Simulation summary

We ran HSE06 hybrid DFT on the C–vacancy complex (C_Si–V_Si) in 4H-SiC (4H polytype, charge -3, spin 1/2, on the hexagonal site of Si and the quasi-cubic site of Si, about Cs symmetry, nucleus: C with 1 C at 1.57 Å and 2 Si at 1.88 Å, with the most spin) and found that its smallest-magnitude principal component of the carbon-13 HFC tensor is 57.7 MHz, its ¹³C hyperfine principal value A_2 (intermediate in magnitude) is 59.4 MHz, its largest-magnitude principal component of the carbon-13 HFC tensor is 259 MHz and its core spin-polarisation contribution to the ¹³C Fermi contact term is -77.9 MHz.